According to r2SCAN+rVV10, MoZn4In8Sn3Sb15Te (Pm, monoclinic) has a K_0 of 47 GPa.
According to r2SCAN, PbZr2O2 (I4/mmm, tetragonal) has an elongation of the Wulff shape of 1, a flatness of the Wulff polyhedron of 1.12, a surface area fraction of the dominant form on the equilibrium crystal shape of 36 %, an average surface energy γ_avg of the Wulff particle of 1.01 J m⁻², a formation energy E_f of 5 nm NPs of -2.154 eV/atom and an equilibrium crystal shape (ECS) sphericity Ψ of 0.95.
At the r2SCAN+rVV10 level, BiSb3Te6 (R3m, rhombohedral) shows an E_f of -0.17 eV/atom.
According to r2SCAN, Ag4Hg4V3O12(AsO4) (P2, monoclinic) has a magnetization M of 0.00 μ_B/atom.
According to r2SCAN, gamma-TiCu (P4/nmm) has a magnetization M of 0.00 μ_B/atom.
At the HSE06 level, Cu2ZnSiSe2S2 (C2, monoclinic) shows a computed VBM–CBM gap of 2.06 eV.
At the r2SCAN+rVV10 level, HgZnGa3As3Se2 (R3m) shows a donor level depth E_C − E_D (hydrogenic model) of 3.2 meV, a donor Bohr radius of 154.4 angstrom and an ε_static (point-charge screening) of 14.4.
According to r2SCAN+rVV10, RbPb4(AsO4)3 (P6_3, hexagonal) has a volumetric mass density of 6.73 g/cc and an energy of cohesion of 4.39 eV/atom.
According to r2SCAN, ScO2 (scandium dioxide) (C2/m, monoclinic) has an E_f of -3.14 eV/atom.
According to r2SCAN+rVV10, RbGeI2Cl (Cm) has an acceptor ionisation energy in the hydrogen-like model of 2.0 meV, an effective Bohr radius of a hydrogenic acceptor of 130.9 angstrom, a donor level depth E_C − E_D (hydrogenic model) of 4.8 meV, a donor Bohr radius of 50.7 angstrom and an ε_static (point-charge screening) of 29.9.
According to r2SCAN+rVV10, Cs8BaNi5Te10 (Cm) has an E_f of -0.85 eV/atom.
According to HSE06, KCuZrTeSe2 (Cmcm, orthorhombic) has a computed VBM–CBM gap of 0.45 eV.
At the r2SCAN level, CsGaS2-mC64 (C2/c, monoclinic) shows an E_f of -1.26 eV/atom.
According to r2SCAN, the M-type gadolinium tantalate(010) surface has a surface energy σ of 0.78 J m⁻².
According to r2SCAN, the Ba6Ca2ZnSe3O18(01-12) surface (P-3m1, trigonal) has a surface energy σ of 0.97 J m⁻².
At the r2SCAN level, Tl2GeO3 (P2_1/c, monoclinic) shows an electronic contribution to the dielectric constant from r2SCAN of 4.87.
At the an estimate of Ce³⁺'s light (r2SCAN+U ΔSCF and a learned potential's force constants, scaled to measurement) level, LaYI2Cl4 (Amm2) shows an est. Ce(III) 5d-to-4f transition energy in emission of 2.90 eV.
At the r2SCAN+U level, TiVO4 (C2/m) shows an E_f of -2.84 eV/atom.
At the r2SCAN level, Fe2GeAs (P2_1/c, monoclinic) shows an average volume per atom of 13.8 A^3/atom.
At the r2SCAN+rVV10 level, the La2Th(01-11) surface (P-3m1, trigonal) shows a work function φ of 3.34 eV.
At the r2SCAN+U level, GaVO4 (gallium vanadate) (C222_1, orthorhombic) shows an E_f of -2.22 eV/atom.
Experimentally, Fe2O3 (haematite, R-3c) has a formation enthalpy of -824.2 kJ/mol (298.15 K). At the r2SCAN+U level, Fe2O3 (ferric oxide) (Cmc2_1, orthorhombic) shows an E_f of -1.56 eV/atom.
According to r2SCAN, the (210) surface of Y5Rh4Ge10 (P4/mbm) has a surface energy σ of 1.41 J m⁻².
According to r2SCAN+rVV10, LiAl2AsS2 (I-4m2, tetragonal) has a volumetric mass density of 2.69 g/cc, an energy relative to the most stable decomposition products of 46 meV/atom and an energy of cohesion of 4.19 eV/atom.
According to HSE06, Al2Cr3O12 (aluminum chromate) (Pbcn, orthorhombic) has a computed minimum direct band gap of 3.63 eV.
According to r2SCAN, the ZnGa2SiAs4(102) surface (I-42m, tetragonal) has a surface energy σ of 0.76 J m⁻².
According to r2SCAN+rVV10, NaW3Se3 (P6_3/m, hexagonal) has an average volume per atom of 20.9 A^3/atom.
According to r2SCAN+rVV10, NdCuCl4 (I41/a) (remark: 4f moments left out) has a magnetization M of 0.00 μ_B/atom.
At the r2SCAN level, Rb2Zn2ThSeS4 (C2/c) shows a magnetization M of 0.00 μ_B/atom.
According to r2SCAN+rVV10, CsNi25Sn5Te10 (P4/mmm, tetragonal) has an E_f of -0.24 eV/atom.
According to band alignment in G0W0 (on r2SCAN's bands), the KNaBaO2(001) surface (P2_1/m, monoclinic) has an ionisation potential of the most stable crystal face from one-shot GW of 3.52 eV and a G0W0 electron affinity of -1.19 eV.
According to derived from the study of a defect (r2SCAN, against HSE06's band edges), and from the study of self-trapping (r2SCAN, with the carrier's self-interaction removed), Ba3In3Ge2TaO14 (P3) has a ΔE for replacing h⁺ with H⁺ of -1.29 eV.